Computed values

* HfSSe, ultrathin sheet: LDA (VWN) m_e* 0.34 m_0
* rhombohedral sodium tetrachloroindate (R-3m, #166), at p = 4.5 GPa: PBEsol m_e* 0.45 m_0
* tetragonal yttrium orthoniobate (P-42₁m, #113): PW91 m_e* 1.36 m_0
* Sn4Se5S3 (Cm), +1% biaxial strain in the (010) plane: PBEsol (remark: doubtful: the gap is so narrow that the bands may be inverted) m_e* 0.31 m_0
* monoclinic sodium tetrahydroxoborate (P2₁/c, #14), at p = 2 GPa: PBE+D3(BJ) m_e* 0.54 m_0
* monoclinic GeSiO₄ (C2/m, #12), at p = 1.5 GPa: PBEsol m_e* 0.36 m_0
* tetragonal SnSrLi₂S₄ (I-42m, #121), at p = 2 GPa: PBE+D3 m_e* 0.80 m_0
* tetragonal HfIn₂BaO₆ (P4/mmm, #123): PBEsol m_e* 0.44 m_0
* monoclinic MoSSe (Cm, #8), biaxially strained by -1.2% in the (100) plane: GFN1-xTB (tight binding) m_e* 0.97 m_0
* beta-TaNO, -3.6% axial strain in the [001] direction: r2SCAN m_e* 0.92 m_0
* wurtzite boron nitride, biaxially strained by -0.8% in the (11-20) plane: PBEsol m_e* 0.41 m_0
* BaPbSn2O6 (P4/mmm), +0.5% uniaxial strain along [001]: PBE m_e* 0.21 m_0
* SnGeO3 (C2/m): rev-vdW-DF2 m_e* 0.42 m_0
* trigonal AlGaAs₂ (P3m1, #156): PBE m_e* 0.06 m_0
* Hf3Si3N8 (P-6): LDA m_e* 0.46 m_0
* Ba2SrTi2SnO9 (Cmmm): PBE+rVV10L (remark: doubtful) m_e* 1.52 m_0